Simulation summary

a-InGaZnO4, In atom (bonded to 6 O; 3.86 Å from the defect) at an O vacancy (charge 0; the missing O was bonded to 1 In and 3 Ga; nearest metals Ga at 1.8 Å, Ga at 2.3 Å, Ga at 2.3 Å, In at 2.4 Å and Ga at 3.6 Å)
functional: r²SCAN
remark: such values missed their lab check, which had only other elements; a learned potential made the glass; it may ionize in a larger cell
¹¹⁵In quadrupole coupling C_Q (eQV_zz/h): -209 MHz
η (EFG): 0.21